First-principles data

r²SCAN+rVV10 gives an F atom (bonded to Ta of the surface; one of 2 alike) of reacted XeF2 (split into Xe (on Ta) and 2 × F (on Ta)) on distorted cubic TaN(100) without adsorbates (areal coverage of 0.65 per square nanometer) (remark: the thin slab distorts; the surface is metastable, as it has a lower form; other products may be lower) a distance from adsorbate F to the bonded surface Ta atom of 1.92 Å and a Δz above the uppermost heavy atom of the adsorbate-free surface of 1.4 Å.